{"formula": "V5S8", "sg": "C2/m", "case": "Lu substituting for V (site 3 of 3), 1 in 10", "xc": "r²SCAN", "energy of substitution [eV]": -2.14}
{"formula": "(110)-oriented Y2CuGa surface", "sg": "Fm-3m", "case": "thickness t = 4.9 Å", "xc": "HSE06", "remark": "doubtful: it includes the strain energy of another functional's geometry", "surface energy [J/m^2]": 1.18}
{"formula": "CuAu-ordered CuInS2", "sg": "P-4m2", "case": "Cd substituting for In, 1 in 8", "xc": "HSE06", "remark": "doubtful: it includes the strain energy of another functional's geometry", "energy of substitution [eV]": 1.03}
{"formula": "InGa2AlAs4", "sg": "Pmm2", "xc": "TPSSh", "theoretical widest gap in the density of states around EF [eV]": 1.079, "theoretical E_LUMO − E_HOMO [eV]": 1.079}
{"formula": "WMo11", "sg": "Immm", "case": "neutral Mo vacancy (site 5 of 5), 24-atom cell", "xc": "mBEEF", "average DOS within approximately ±0.4 eV of the Fermi level [states/eV per atom]": 0.654}
{"formula": "MnRh3Ga2", "sg": "P-3m1", "case": "neutral missing gallium atom, periodic cell with 36 atoms", "xc": "AM05", "average DOS within approximately ±0.4 eV of the Fermi level [states/eV per atom]": 0.499, "spin polarisation of the electronic states near the Fermi level [%]": 43.88, "total magnetization of the cell [μ_B]": 25.03, "maximum spin magnetic moment on a single atom [μ_B]": 3.607}
{"formula": "(010)-oriented Rb2Cd2OSe2 surface", "sg": "C2/m", "case": "thickness t = 8.5 Å", "xc": "HSE06", "theoretical VBM–CBM gap [eV]": 2.38}
{"formula": "InS", "case": "free-standing 2D crystal", "xc": "PBE0@PBE", "EA [eV]": 3.94}